We ran PBEsol ΔSCF on r2SCAN+rVV10 geometries on a surface Mo atom (bonded to 10 Mo, and to O of the adsorbate; 0.2 Å above the adsorbate-free surface's top heavy atom) beside intact adsorbed benzaldehyde on uncovered (110) face of molybdenum (surface concentration Γ = 0.89 nm⁻²) (remark: its lab check passed, but had no case like this) and found that its core-level Mo 3d5/2 binding energy (from the Fermi level, calibrated to one measured line) is 228.13 eV and its core-level Mo 3d5/2 binding-energy shift (relative to the substrate's own line) is 0.23 eV.